{"formula": "Mg4Se3O", "sg": "P-43m", "case": "on the lattice of Mg4Te3O", "xc": "r2SCAN0", "calculated E_gap [eV]": 2.6}
{"formula": "In3Ru6TaZr2", "sg": "Cmmm", "xc": "r2SCAN+SOC", "electronic density of states near the Fermi level (within about 0.4 eV) [states/eV per atom]": 0.479, "enthalpy of mixing ΔH_mix from the P4/mmm end members TaRu2In and ZrRu2In [meV/atom]": -14.30}
{"formula": "MgCaSr2O4", "sg": "Cmmm", "xc": "PBEsol", "volume [Å³ per atom]": 15}
{"formula": "Sr2GeO4", "sg": "Fddd", "xc": "r²SCAN", "volume [Å³ per atom]": 16}
{"formula": "Mn2SrSb2", "sg": "P-3m1", "xc": "HSE06", "remark": "not the ground state; doubtful: it relaxed to a cell whose proportions differ from the given one's by over 8%", "volume [Å³ per atom]": 30}
{"formula": "Cu2CdHfSe2Te2", "sg": "Fmm2", "xc": "PBEsol", "remark": "without LO-TO splitting", "top zone-centre optical mode [1/cm]": 229}
{"formula": "Zn6S5O", "sg": "Pm", "xc": "PBEsol", "volume [Å³ per atom]": 18}
{"formula": "Zn2Ba2As2O", "sg": "I4/mmm", "xc": "MACE-MPA-0 (machine-learned potential)", "lowest zone-center optical phonon frequency (negative if imaginary) [1/cm]": -94.15}
{"formula": "Ag4Ta2AsPO12", "sg": "P1", "xc": "PBEsol", "remark": "doubtful", "mh* (harmonic average over directions) [m0]": 2.846}
{"formula": "CoCs2ClF5", "sg": "I4mm", "xc": "PBEsol", "remark": "doubtful: the cell and its end members may not have kept one structure", "enthalpy of mixing ΔH_mix from the Fm-3m end members Cs2CoF6 and Cs2CoCl6 [meV/atom]": 23.54}
{"formula": "Ta4Ti4SiGe3", "sg": "Amm2", "case": "(100) plane strained biaxially by -1.2%", "xc": "PBEsol", "remark": "without LO-TO splitting", "top zone-centre optical mode [1/cm]": 386}
{"formula": "AlZn7", "sg": "P-6m2", "xc": "HSE06", "calculated E_gap [eV]": 0.0}
{"formula": "thorium(IV) oxide", "sg": "Fm-3m", "case": "pressurized to 9 GPa", "experiment": "ThO2 (Fm-3m) at ambient pressure: thermal conductivity = 0.126 W/(cm K), or 12.6 W/(m K) (ceramic, 342.1 K, hot pressed, bulk density 9.58 g/cm3, platinum alloy glaze)", "xc": "r²SCAN", "lowest zone-center optical phonon frequency (negative if imaginary) [1/cm]": 306.8, "average κL at 300 K [W m⁻¹ K⁻¹]": 26.88, "average κL at 300 K (isotopically pure) [W m⁻¹ K⁻¹]": 26.91}
{"formula": "VZr2C2N", "sg": "I4/mmm", "xc": "HSE06", "calculated E_gap [eV]": 0.0}
{"formula": "magnesium telluride", "sg": "R3m", "case": "pressurized to 0.5 GPa", "experiment": "MgTe (wurtzite, P63mc) at ambient pressure: density = 3.85 g/cm³", "xc": "r²SCAN", "lattice constant a [Å]": 4.552, "c [Å]": 33.40, "mass per unit volume [g/cm³]": 3.788, "mean nearest-neighbour (NN) spacing [Å]": 2.785, "minimum distance from Te to its nearest neighbors [Å]": 2.783, "largest Te–ligand distance in the first coordination shell [Å]": 2.789}
{"formula": "AgCs2As", "sg": "Cmcm", "xc": "PET-OMAD-S (machine-learned potential)", "E_form [eV/atom]": -0.4}